Computed values

[GGA-PBE] rhombohedral Cd1 F4 Hg2 (No. 166): formation energy from the elements = -1.6 eV atom⁻¹
[GGA-PBE] hexagonal Co3 Zn1 (No. 194): largest site-resolved magnetic moment = 1.63 μ_B, magnetisation μ0M = 1.18 T, magnitude of the spin polarization at the Fermi level = 82 %, energetic preference for ferromagnetism over the lowest-lying alternative ordering = 81 meV per magnetic atom
[r²SCAN] tetragonal N2 Sc1 Zr1 (No. 123): shear modulus G = 180 GPa, modulus of elasticity = 432 GPa
[GGA-PBE] monoclinic As2 Co2 Fe1 Mn1 (No. 11): largest site-resolved magnetic moment = 3.02 μ_B, magnetisation μ0M = 0.83 T, magnitude of the spin polarization at the Fermi level = 40 %, energetic preference for ferromagnetism over the lowest-lying alternative ordering = 72 meV per magnetic atom
[r²SCAN] cubic Cs1 Rb1 Te1 (No. 216): magnetic moment per atom = 0.0 μB/atom
[r²SCAN] NaVN2 (R-3m): shear modulus G = 112.4 GPa, modulus of elasticity = 273 GPa
[r2SCAN+U] orthorhombic K1 O4 V2 (No. 71): D_calc = 3.99 g/cm^3, decomposition energy ΔEd (compound minus competing phases) = 69 meV atom⁻¹, density of states at the Fermi level = 0.29 per eV per atom
[r²SCAN] Al2Si2O7 (P-31m): formation energy from the elements = -3.1 eV atom⁻¹; vs measured: Al2Si2O7 (metakaolinite): formation enthalpy = -792.7 kcal/mol (298 K)
[r²SCAN] 2H-tin(IV) sulfide (No. 164): formation energy from the elements = -0.5 eV atom⁻¹; vs measured: formation enthalpy = -40 kcal/mol, or -0.578 eV/atom (berndtite)
[GGA-PBE] cubic Au1 Ca2 Pd1 (No. 225): D_calc = 6.85 g/cm^3, decomposition energy ΔEd (compound minus competing phases) = 1 meV atom⁻¹, cohesion energy = 3.38 eV atom⁻¹, density of states at the Fermi level = 0.48 per eV per atom
[r²SCAN] rhombohedral Ga1 N3 Zn1 Zr1 (No. 160): average volume per atom = 12 A^3/atom
[r2SCANh] monoclinic Li1 N6 Na2 O2 Sc1 (No. 8): average volume per atom = 11 A^3/atom